[CCSD(T)//PBE0-D3(BJ)] gas-phase reaction Al(CH3)ClI → Al(CH3)Cl + I (remark: not checked against measurements): molar reaction enthalpy at 298 K = 347.6 kJ/mol
[ωB97M(2)//PBE0-D3(BJ)] gas-phase reaction Pt(acac)2 + H2O → Pt(OH)(acac) + Hacac, acac: acetylacetonato (remark: not checked against measurements): enthalpy change of the reaction at 298 K = 213.9 kJ/mol
[PW6B95-D3(BJ)//ωB97X-D3(BJ)] gas-phase reaction Al(CH3)3 + Si(OH)(OSiH3)3 → Al(OSi(OSiH3)3)(CH3)2 + CH4, second reactant: a molecular model of a lone silanol; surface modeled: silica (remark: not checked against measurements; the new group bends back onto the metal, which a surface may not allow): ΔH of reaction at 298 K = -189.5 kJ/mol
[PBE0-D3(BJ)//ωB97X-D3(BJ)] O-atom transfer MoO2Br2(g) + CO(g) → MoOBr2(g) + CO2(g) (remark: the same calculation in ωB97M-V missed its lab check on transition metals' reaction enthalpies): ΔH of reaction at 298 K = 11.2 kJ/mol
[ωB97M-V//PBE0-D3(BJ)] the gas-phase reaction Al(CH2CHCH2)(CH3)2 → Al(CH3) + CH3CH2CHCH2 (remark: not checked against measurements): molar reaction enthalpy at 298 K = 159.7 kJ/mol
[PBE0-D3(BJ)//ωB97X-D3(BJ)] the gas-phase oxidative addition RhCp(CO) + H2 → RhH2Cp(CO) (remark: the same calculation in ωB97M-V missed its lab check on transition metals' reaction enthalpies): ΔH of reaction at 298 K = -158.7 kJ/mol
[CCSD(T)//PBE0-D3(BJ)] gas-phase reaction ZnF2 → ZnF + F: molar reaction enthalpy at 298 K = 506.2 kJ/mol
[CCSD(T)//PBE0-D3(BJ)] the gas-phase reaction Al(CH3)ClI → AlI + CH3Cl (remark: not checked against measurements): molar reaction enthalpy at 298 K = 290.8 kJ/mol
[r2SCAN-D4//PBE0-D3(BJ)] gas-phase reaction BCl3 + HF → BFCl2 + HCl: enthalpy change of the reaction at 298 K = -61.6 kJ/mol
[r2SCAN+rVV10//PBE0-D3(BJ)] gas-phase reaction Ir(MeCp)(cod) → IrH(cod) + cyclo[C(CH2)CHCHCHCH], cod: 1,5-cyclooctadiene (remark: not checked against measurements): molar reaction enthalpy at 298 K = 351.9 kJ/mol
[PW6B95-D3(BJ)//ωB97X-D3(BJ)] gas-phase oxidative addition (OA) step [Ir(acac)(CO)2] + SiH4 → [IrH(SiH3)(acac)(CO)2], acac: acetylacetonate (remark: the same calculation in ωB97M-V missed its lab check on transition metals' reaction enthalpies): ΔH of reaction at 298 K = -16.8 kJ/mol
[PBE0-D3(BJ)] gas-phase reaction cyclo[CH2CHCHCH2CHCHCHCH] → cyclo[CH2CHCHCHCHCHCHCH] + H: molar reaction enthalpy at 298 K = 287.5 kJ/mol, ΔS at 298 K and 1 bar = 118 J/(mol K)
[r2SCAN-D4//PBE0-D3(BJ)] the gas-phase reaction AlMe2(NMe2) → AlHMe2 + MeN=CH2 (remark: not checked against measurements): enthalpy change of the reaction at 298 K = 194.1 kJ/mol
[r2SCAN-D4//ωB97X-D3(BJ)] exchange reaction SiH2Cl2(g) + AlCl3(g) → SiHCl3(g) + AlHCl2(g) (remark: not checked against measurements): ΔH of reaction at 298 K = 52.9 kJ/mol
[CCSD(T)//ωB97X-D3(BJ)] exchange reaction Ga(CH3)3(g) + SiH(CH3)3(g) → GaH(CH3)2(g) + Si(CH3)4(g) (remark: not checked against measurements): ΔH of reaction at 298 K = -9.6 kJ/mol
[ωB97M(2)//PBE0-D3(BJ)] gas-phase reaction MoOCl3 → MoOCl2 + Cl: molar reaction enthalpy at 298 K = 325.2 kJ/mol